[PBEsol+D3(BJ)] AuCu5Sn2 (I4/mmm): calculated E_g = 0.00 eV
[OFR2] Al2Cu2Se3Te (C2): effective mass of electrons = 0.14 m_0
[HISS] AuPd2Zn3 (P4/mmm), at p = 10 GPa (remark: without LO-TO splitting): maximum zone-center phonon frequency (no LO-TO splitting) = 226 cm-1
[DFT-LDA] Al3NbRh2 (P4/mmm) (remark: without LO-TO splitting): maximum zone-center phonon frequency (no LO-TO splitting) = 405 cm-1
[DFT (PBEsol)] O6PbSn2Sr (R3): volume = 15.0 A^3/atom
[r2SCAN meta-GGA] CGa2Mn2Y (P4/mmm), uniaxial [100] strain of -3%, laterally clamped: electronic density of states near the Fermi level (within about 0.2 eV) = 0.372 states/eV per atom, spin polarization around the Fermi energy = 35.95 %, maximum local spin moment = 2.806 Bohr magnetons, energy relative to the unstrained structure = 10.89 meV/atom, applied uniaxial stress (σ > 0 for tension) = -7.989 GPa
[r2SCAN+D3(BJ)] HfS4Zr (P2/m): volume = 22.8 A^3/atom
[DFT (PBEsol)] CuPSe (Pmn21): ΔE_f = -0.04 eV per atom
[HSE06 hybrid DFT] C2MoSi (R3m): calculated E_g = 0.00 eV
[PET-OMat-S (machine-learned potential)] InPt2Y2 (Immm) (remark: without LO-TO splitting): maximum zone-center phonon frequency (no LO-TO splitting) = 176 cm-1
[MACE-MPA-0 (machine-learned potential)] Cl6MgSrTl2 (R-3): lowest zone-center optical phonon frequency (negative if imaginary) = 29.82 cm-1
[rVV10] NaGaSTe (P-3m1): lowest zone-center optical phonon frequency (negative if imaginary) = -28.22 cm-1
[MACE-MPA-0+D3(BJ) (machine-learned potential)] GaO6ScW (P-31c), same cell size and shape as ScInWO6: lowest zone-center optical phonon frequency (negative if imaginary) = 58.25 cm-1
[PET-OMAD-S (machine-learned potential)] rhombohedral AlLaO3, +1.6% axial strain in the [0001] direction: energy relative to the unstrained structure = 3.343 meV/atom, applied uniaxial stress (σ > 0 for tension) = 5.584 GPa
[DFT (PBEsol)] PtZr3 (Pm-3n): lowest zone-center optical phonon frequency (negative if imaginary) = 94.92 cm-1, λ_ep = 1.054, electronic mean free path at room temperature = 1.650 nm
[AFQMC] NaCuS (P63/mmc): crystal binding energy relative to isolated atoms = 3.356 eV per atom